Computed values

compound  symmetry  system  theory  height above the unrelaxed step edge [Å]  offset from the unrelaxed step edge towards the lower terrace [Å]  shortest Al-W distance [Å]
W  Im-3m  aluminum impurity atom on the (110) facet, (5 4 -1) vicinal slab, no reconstruction, steps ∥ [1-11], terraces 11.6 Å across, 1 Al/8.2 Å of step, Al-for-W substitution at the step edge  DFT (PBEsol)  -0.05  -0.05  2.71